Calculated properties

Formula  Case  Theory  Remark  log₁₀ Γ (Γ in s⁻¹), minimum-barrier H hop between metal sites, charge 0, T = 100 °C  log₁₀ Γ (Γ in s⁻¹), minimum-barrier H hop between metal sites, charge 0, T = 250 °C  log₁₀ Γ (Γ in s⁻¹), minimum-barrier H hop between metal sites, charge 0, T = 400 °C
V_O with two trapped H atoms in a-InGaZnO4 quenched at 270 K/ps  mean over sites  r2SCAN + transition-state theory  a learned potential made the glass; not checked against measurements  0.9  4.3  6.2